DFT results

At the RPBE on rescaled r2SCAN geometries level, Cl trapped at a vacancy of Al in NbAl3 in I4/mmm (the lowest of the inequivalent Al sites, Cl next to 4 Nb and 8 Al) (remark: not checked against measurements) shows a vacancy trapping energy of interstitial chlorine neglecting zero-point energy (positive when trapping is favorable) of 4.03 eV and a Cl–vacancy binding energy (relative to interstitial Cl, positive for attraction, with r2SCAN ZPE correction) of 4.06 eV.

At the PBEsol on rescaled r2SCAN geometries level, chlorine trapped by the carbon vacancy in Ti₂AlC in P6₃/mmc, #194 (Cl in 6-fold Ti coordination) (remark: not checked against measurements) shows a vacancy trapping energy of interstitial chlorine neglecting zero-point energy (positive when trapping is favorable) of 2.55 eV and a Cl–vacancy binding energy (relative to interstitial Cl, positive for attraction, with r2SCAN ZPE correction) of 2.53 eV.

According to RPBE on rescaled r2SCAN geometries, chlorine trapped by the titanium vacancy in titanium diboride in P6/mmm, #191 (Cl coordination: 6 B + 2 Ti) (remark: not checked against measurements) has a vacancy trapping energy of interstitial chlorine neglecting zero-point energy (positive when trapping is favorable) of 6.54 eV and a Cl–vacancy binding energy (relative to interstitial Cl, positive for attraction, with r2SCAN ZPE correction) of 6.58 eV.

At the DFT (r2SCAN) level, chlorine trapped by the carbon vacancy in niobium monocarbide in Fm3̄m, #225 (Cl coordination: 6 Nb + 12 C) (remark: not checked against measurements; the small cell strains the interstitial, raising its energy) shows a vacancy trapping energy of interstitial chlorine neglecting zero-point energy (positive when trapping is favorable) of 4.94 eV and a binding energy E_b between the vacancy and the Cl interstitial (zero-point vibrations included, positive if binding is favourable) of 4.94 eV.

At the DFT (r2SCAN) level, chlorine trapped by the nitrogen vacancy in diniobium nitride in P3̄1m, #162 (minimum-energy V_N site, Cl neighbors: 6 Nb) (remark: not checked against measurements; the lowest interstitial has a host atom off its site, which may take a high barrier to reach; in the undisturbed crystal it would dissolve less, bind to vacancies more strongly and perhaps move faster) shows a vacancy trapping energy of interstitial chlorine neglecting zero-point energy (positive when trapping is favorable) of 2.29 eV and a binding energy E_b between the vacancy and the Cl interstitial (zero-point vibrations included, positive if binding is favourable) of 2.29 eV.